Computed values

B3LYP-D4/C-PCM with no outer waters predicts that [Ga(H3SiO4)2(H2O)4]+ in aqueous media (octahedral, singlet, ligand bound by 2 O, protonated at O ×6; ligand, in any protonation state: silicate) has a Ga–O(ligand) bond length of 1.882 angstrom, a distance from Ga to the nearest coordinated water oxygen of 2.069 angstrom and a max. gallium–water bond length r(Ga–O_w) of 2.081 angstrom.